Calculated properties

Within HISS, the (1 0 0) face of Au₂GaLaSi in P4/nmm (t_film = 8.7 Å) is found to have a theoretical bandgap of 0.00 eV.
The (0 0 1) face of arsenopyrite-type AsFeTe (t_film = 11.2 Å) was studied in r²SCAN, where its theoretical bandgap equals 0.00 eV.
Within PBEsol+DMFT, Ga₃Ge₂La₃Mn in P-62m (remark: not the ground state) is found to have a theoretical bandgap of 0.00 eV.
Within HISS, the (101) surface of Sc3Ni2Ga in P4/mmm (12.0 Å film) is found to have a theoretical bandgap of 0.00 eV.
Within r2SCAN+rVV10, an atomically thin sheet of ordered In₀.₇₅Ga₀.₂₅Se in Cm (2-layer slab) is found to have a theoretical bandgap of 1.47 eV.
Within HSE06, GeO₈TiZr₂ in Cmmm is found to have a theoretical bandgap of 3.34 eV.
Within HSE06, Li2AlGaTe2Se2 in P1 is found to have a theoretical bandgap of 2.99 eV.
Ag₄Pt₄Sc₃Y in Cm was studied in HSE06, where its theoretical bandgap equals 0.00 eV.